| crystal | system | theory | remark | result |
|---|---|---|---|---|
| gaseous ZrClBr | name: bromochlorozirconium | G0W0@ωB97X-D3(BJ)//ωB97X-D3(BJ) | not checked against measurements | binding energy of occupied level 7 (counted from the highest, with levels of like energy grouped) 23.4 eV; binding energy of occupied level 8 (counted from the highest, with levels of like energy grouped) 24.4 eV; binding energy of occupied level 9 (counted from the highest, with levels of like energy grouped) 37.1 eV; binding energy of occupied level 10 (counted from the highest, with levels of like energy grouped) 38.3 eV |
| gaseous α-terpinene | name: 1-isopropyl-4-methyl-1,3-cyclohexadiene | G0W0@ωB97X-D3(BJ)//ωB97X-D3(BJ) | - | binding energy of occupied level 7 (counted from the highest, with levels of like energy grouped) 12.6 eV; binding energy of occupied level 8 (counted from the highest, with levels of like energy grouped) 12.9 eV; binding energy of occupied level 9 (counted from the highest, with levels of like energy grouped) 13.6 eV; binding energy of occupied level 10 (counted from the highest, with levels of like energy grouped) 13.6 eV; binding energy of occupied level 11 (counted from the highest, with levels of like energy grouped) 14.1 eV; binding energy of occupied level 12 (counted from the highest, with levels of like energy grouped) 14.6 eV |